| compound | symmetry | theory | result |
|---|---|---|---|
| PaOBr | P2/m | r²SCAN+rVV10 | first-neighbor distance r(Pa–O) 2.26 Å; first-neighbor distance r(Pa–Br) 3.07 Å |
| La2CuSi2 | No. 12 | r2SCAN | shortest Si–Si bond length 2.40 Å; first-neighbor distance r(Cu–Si) 2.43 Å; first-neighbor distance r(La–Si) 3.10 Å; first-neighbor distance r(La–Cu) 3.12 Å |
| Ba2P | No. 64 | r²SCAN+rVV10 | first-neighbor distance r(Ba–P) 3.16 Å |
| Ba6TeS4 | No. 63 | r²SCAN+rVV10 | first-neighbor distance r(Ba–S) 3.08 Å; first-neighbor distance r(Ba–Te) 3.51 Å |